{"formula": "hexagonal YSi2(10-10)/cubic TaN(100) stack, lattice match 2", "xc": "r²SCAN+rVV10", "work of separation [J/m²]": 1.77, "shortest distance across [Å]": 1.97, "contact potential [eV]": 1.57}
{"formula": "cubic Ac(111)/cubic Au(111) stack, lattice match 2", "xc": "r²SCAN+rVV10", "work of separation [J/m²]": 2.96, "shortest distance across [Å]": 2.97, "contact potential [eV]": -2.05}
{"formula": "cubic MgO(100)/tetragonal SrTiN2(001) stack", "xc": "r²SCAN+rVV10", "work of separation [J/m²]": 0.605, "shortest distance across [Å]": 2.47, "interface dipole [eV]": 0.806}
{"formula": "cubic BP(110)/cubic BeTe(110) stack", "xc": "r²SCAN+rVV10", "work of separation [J/m²]": 0.915, "shortest distance across [Å]": 2.03, "interface dipole [eV]": 1.04}
{"formula": "P-3m1 Ta2C(0001) on P4/mmm MnIr(101)", "xc": "r²SCAN+rVV10", "work of separation [J/m²]": 5.65, "shortest distance across [Å]": 2.52, "contact potential [eV]": 0.0679}
{"formula": "F-43m GaN(110) on Pm-3m KMgF3(110)", "xc": "r²SCAN+rVV10", "work of separation [J/m²]": 1.38, "shortest distance across [Å]": 1.91, "interface dipole [eV]": 0.640}
{"formula": "cubic HfIr3(110)/W(110) (Im-3m) stack", "xc": "r²SCAN+rVV10", "work of separation [J/m²]": 5.87, "shortest distance across [Å]": 2.52, "contact potential [eV]": -0.230}
{"formula": "orthorhombic LiC(101)/cubic Si(110) stack", "xc": "r²SCAN+rVV10", "work of separation [J/m²]": 0.681, "shortest distance across [Å]": 1.88, "interface dipole [eV]": -1.39}
{"formula": "cubic YZn(100)/cubic Ca(100) stack", "xc": "r²SCAN+rVV10", "work of separation [J/m²]": 1.91, "shortest distance across [Å]": 2.98, "contact potential [eV]": 1.46}
{"formula": "hexagonal Sc5Ge3(0001)/rhombohedral Bi2Te3(0001) stack", "xc": "r²SCAN+rVV10", "remark": "this method failed a lab check: work of separation", "work of separation [J/m²]": 1.84}
{"formula": "hexagonal PtSb(10-10)/orthorhombic Co2Si(101) stack", "xc": "r²SCAN+rVV10", "work of separation [J/m²]": 2.34, "shortest distance across [Å]": 2.41, "contact potential [eV]": -0.273}
{"formula": "cubic Ir(111)/cubic VIr3(111) stack", "xc": "r²SCAN+rVV10", "work of separation [J/m²]": 6.04, "shortest distance across [Å]": 2.65, "contact potential [eV]": 0.159}
{"formula": "orthorhombic RuP2(010)/monoclinic HfZrO4(102) [ferroelectric hafnia (210)] stack", "xc": "r²SCAN+rVV10", "work of separation [J/m²]": 1.25, "shortest distance across [Å]": 2.27, "interface dipole [eV]": 0.258}
{"formula": "P-43m Cu3NbSe4(110) on Fm-3m RbCl(110)", "xc": "r²SCAN+rVV10", "work of separation [J/m²]": 0.559, "shortest distance across [Å]": 2.20, "interface dipole [eV]": 1.29}
{"formula": "orthorhombic HfSi2(021)/cubic Al(111) stack", "xc": "r²SCAN+rVV10", "work of separation [J/m²]": 2.02, "shortest distance across [Å]": 2.41, "contact potential [eV]": 0.810}
{"formula": "cubic VN(100)/tetragonal CuAl2(101) stack", "xc": "r²SCAN+rVV10", "work of separation [J/m²]": 1.68, "shortest distance across [Å]": 1.90, "contact potential [eV]": -1.04}
{"formula": "cubic Pt(111)/orthorhombic Cu2GeTe3(010) stack, lattice match 4", "xc": "r²SCAN+rVV10", "work of separation [J/m²]": 2.01, "shortest distance across [Å]": 2.52, "contact potential [eV]": 1.12}
{"formula": "tetragonal V3B2(100)/tetragonal Nd2O2Te(103) stack", "xc": "r²SCAN+rVV10", "remark": "this method failed a lab check: work of separation", "work of separation [J/m²]": 1.91}
{"formula": "C2/m Pt3Si(11-1) on Pnna SnWO4(010)", "xc": "r²SCAN+rVV10", "remark": "this method failed a lab check: work of separation", "work of separation [J/m²]": 1.16}
{"formula": "cubic AgCl(100)/cubic InAs(100) stack", "xc": "r²SCAN+rVV10", "work of separation [J/m²]": 0.785, "shortest distance across [Å]": 2.51, "interface dipole [eV]": 0.235}
{"formula": "cubic NaF(100)/cubic BaZrO3(100) stack", "xc": "r²SCAN+rVV10", "work of separation [J/m²]": 0.729, "shortest distance across [Å]": 2.23, "interface dipole [eV]": -0.761}
{"formula": "tetragonal Sn(101)/cubic TmMg(110) stack", "xc": "r²SCAN+rVV10", "work of separation [J/m²]": 2.12, "shortest distance across [Å]": 2.89, "contact potential [eV]": 0.346}
{"formula": "tetragonal W5Si3(101)/orthorhombic BiTaO4(010) stack", "xc": "r²SCAN+rVV10", "remark": "this method failed a lab check: work of separation", "work of separation [J/m²]": 1.85}
{"formula": "cubic Ag(110)/tetragonal AlInAs2(100) [zincblende (110)] stack", "xc": "r²SCAN+rVV10", "remark": "this method failed a lab check: work of separation", "work of separation [J/m²]": 1.28}